{"formula": "single H atom on freestanding pristine hexagonal 2L-SiO2", "case": "at its deepest site", "xc": "RPBE-D3(0) on r2SCAN+rVV10 geometries", "net magnetic moment [μ_B]": 1}
{"formula": "oxygen vacancy with 2 incorporated hydrogen atoms near the interface of amorphous SiO2 on amorphous InGaZnO4", "case": "a-SiO2 side of interface 1, d = 1.6 Å", "xc": "HSE", "remark": "one site in one model; its depth differs with its charge", "net magnetic moment (spin only) in charge state +2 [μ_B]": 0.00}
{"formula": "Ge vacancy near the interface of pseudomorphic Si0.5Ge0.5 on Si(001)", "case": "0.7 Å into Si0.5Ge0.5 from interface no. 1, site having 1 Ge and 3 Si atoms as bonding partners", "xc": "HSE", "remark": "one site in one model", "net magnetic moment (spin only) in charge state -2 [μ_B]": 0.00, "shortest Si···Si separation across the vacancy, charge state -2 [angstrom]": 2.56}
{"formula": "C on S's site beside a vacancy of S across the layer in free-standing monolayer 2H-WS2", "xc": "HSE", "remark": "such sites, shapes and spins missed their lab check", "total spin magnetization for charge state +1 [μ_B]": 1, "d(C–W) to the nearest neighbour at q = +1 [angstrom]": 1.94, "Bader charge of the C atom in charge state +1 [e]": -1.37, "total spin magnetization for charge state 0 [μ_B]": 0.0, "d(C–W) to the nearest neighbour at q = 0 [angstrom]": 1.96, "Bader charge of the C atom in charge state 0 [e]": -1.34}
{"formula": "an N vacancy near the interface of pseudomorphic Al0.25Ga0.75N on GaN(0001)", "case": "4.1 Å into the Al0.25Ga0.75N from interface 2, the N face, (000-1), of GaN against Al0.25Ga0.75N, at a site bonded to 1 Al + 3 Ga", "xc": "HSE", "remark": "one site in one model", "net magnetic moment (spin only) in charge state +2 [μ_B]": 1, "shortest Ga···Ga separation across the vacancy, charge state +2 [angstrom]": 3.55, "largest atomic Hirshfeld spin population, on Ga, charge state +2 [μ_B]": 0.16}
{"formula": "Ge dangling bond (back-bonds to two Ge and one Si) near the interface of SiO2 on strain-relaxed Si0.25Ge0.75(001)", "case": "at a depth of 0.5 Å in the Si0.25Ge0.75 from interface 2", "xc": "HSE", "remark": "one site in one model", "net magnetic moment (spin only) in charge state +1 [μ_B]": 0.00, "nearest-neighbor distance of the Ge atom, to Ge, charge state +1 [angstrom]": 2.428, "IAO charge on the germanium atom (q = +1) [e]": 0.17}
{"formula": "interstitial H near the interface of SiO2 on the polar faces of 4H-SiC", "case": "1.6 Å into the amorphous SiO2 from interface 1, the Si face, (0001), of 4H-SiC against SiO2, bonded to 1 O at charge +1, bonded to 1 Si at charge -1", "xc": "HSE", "remark": "one site in one model; the H stays a proton, with its electrons on the stack's own atoms", "net magnetic moment (spin only) in charge state 0 [μ_B]": 1, "shortest bond length of the H atom, to O, charge state 0 [angstrom]": 0.988, "IAO charge on the hydrogen atom (q = 0) [e]": 0.41, "largest atomic Hirshfeld spin population, on Si, charge state 0 [μ_B]": 0.19}
{"formula": "extra O atom at an interstitial site near the amorphous HfO2/amorphous InGaZn4O7 interface", "case": "at a depth of 1.9 Å in amorphous HfO2 from interface 1, bonded to 2 Hf + 1 O for q = +2 and to 4 Hf for q = -2", "xc": "HSE", "remark": "one site in one model", "net magnetic moment (spin only) in charge state +1 [μ_B]": 1, "nearest-neighbor distance of the O atom, to O, charge state +1 [angstrom]": 1.31, "IAO charge on the oxygen atom (q = +1) [e]": -0.22, "largest atomic Hirshfeld spin population, on O, charge state +1 [μ_B]": 0.49}